Simulation summary

## BaPdF<sub>4</sub> in #140, neutral Pd vacancy, 24-atom supercell
DFT-PBE results
average outward displacement of the defect's nearest neighbors: -0.260 Å
largest atomic shift in the host crystal: 2.946 Å

## BaYCu<sub>2</sub>O<sub>5</sub> in #123, neutral O vacancy (site 2 of 2), 36-atom supercell
DFT-PBE results
average outward displacement of the defect's nearest neighbors: 0.187 Å
largest atomic shift in the host crystal: 0.187 Å

## LaYAl<sub>2</sub>O<sub>6</sub> in #44, neutral Al antisite on the Y site, 40-atom supercell
DFT (r2SCAN) results
average outward displacement of the defect's nearest neighbors: -0.304 Å
largest atomic shift in the host crystal: 0.555 Å

## ZrCuSiP in #129, neutral Si vacancy, 32-atom supercell
DFT-PBEsol results
average outward displacement of the defect's nearest neighbors: 0.004 Å
largest atomic shift in the host crystal: 0.049 Å

## ordered Ge<sub>0.5</sub>Si<sub>0.5</sub>C in #115, neutral Ge antisite on the Si site, 32-atom supercell
DFT-PBE results
average outward displacement of the defect's nearest neighbors: 0.076 Å
largest atomic shift in the host crystal: 0.076 Å

## ScGe<sub>2</sub>SbTe<sub>5</sub> in #156, neutral Ge antisite on the Te site (next to 3 Sc), 36-atom supercell
rev-vdW-DF2 results
average outward displacement of the defect's nearest neighbors: -0.106 Å
largest atomic shift in the host crystal: 0.267 Å

## CaGa2GeTe in P63mc, neutral Ga-on-Te antisite, 30-atom cell
DFT-PBE results
average outward displacement of the defect's nearest neighbors: -0.363 Å
largest atomic shift in the host crystal: 0.363 Å

## stannite copper zinc tin sulphide, neutral Cu vacancy, 32-atom supercell
DFT-PBEsol results
average outward displacement of the defect's nearest neighbors: -0.070 Å
largest atomic shift in the host crystal: 0.071 Å

## Hf<sub>2</sub>TiCN<sub>2</sub> in #139, neutral C vacancy, 30-atom supercell
DFT-PBE results
average outward displacement of the defect's nearest neighbors: 0.101 Å
largest atomic shift in the host crystal: 0.134 Å

## Cu<sub>3</sub>Al<sub>4</sub> in #12, neutral Al antisite on the Cu site (next to 7 Al and 5 Cu), 35-atom supercell
DFT-PBE results
average outward displacement of the defect's nearest neighbors: 0.035 Å
largest atomic shift in the host crystal: 0.172 Å

## ZrNbF6 in Fm-3m, neutral Zr-on-Nb antisite, 32-atom cell
DFT (r2SCAN) results
average outward displacement of the defect's nearest neighbors: -0.022 Å
largest atomic shift in the host crystal: 0.022 Å

## Cd<sub>2</sub>HgS<sub>2</sub>Se in #156, neutral Se vacancy, biaxially strained by +1.6% in the (0001) plane (ordered-cell indices), supercell of 24 atoms
DFT-PBE results
average outward displacement of the defect's nearest neighbors: -0.161 Å

## WRe<sub>3</sub>B<sub>8</sub> in #8, neutral B vacancy (site 4 of 4), 24-atom supercell
DFT-PBEsol results
average outward displacement of the defect's nearest neighbors: 0.041 Å
largest atomic shift in the host crystal: 0.073 Å

## B1 indium mononitride, neutral In vacancy, 32-atom supercell
DFT-PBE results
average outward displacement of the defect's nearest neighbors: 0.166 Å
largest atomic shift in the host crystal: 0.166 Å

## PdNiSi in P31m, neutral Pd-on-Si antisite (next to 3 Ni and 6 Pd), 27-atom cell
DFT-PBE results
average outward displacement of the defect's nearest neighbors: 0.140 Å
largest atomic shift in the host crystal: 0.281 Å

## enargite-type copper(I) tetrathiophosphate, neutral S antisite on the Cu site (site 2 of 2), 32-atom supercell
DFT-PBE results
average outward displacement of the defect's nearest neighbors: 0.226 Å
largest atomic shift in the host crystal: 0.616 Å